Simulation summary

HSE06 predicts that a C vacancy with 3 N in place of 3 Si beside it near the interface of SiO2 on the polar faces of 4H-SiC (3.8 Å into the 4H-SiC from interface 1, the Si face, (0001), of 4H-SiC against SiO2) (remark: one site in one model; this method missed its lab check) has an isotropic C$\bar{1}$3 hyperfine coupling of the atom with the largest spin density, charge state +4 of 127.2 MHz.